Computed values

Q: What does PBEsol+DMFT give for monoclinic MnGeO4 (C2/m, monoclinic)?
A: The largest lasting moment of a d shell in the paramagnet is 2.985 μB and the largest instantaneous moment of a d shell is 3.186 μB.

Task: estimate the PBEsol+DMFT result for tetragonal Fe7Ga (I4/mmm, tetragonal) (on the lattice of Fe7Sn).
Answer: largest lasting moment of a d shell in the paramagnet 2.407 μB and largest instantaneous moment of a d shell 2.672 μB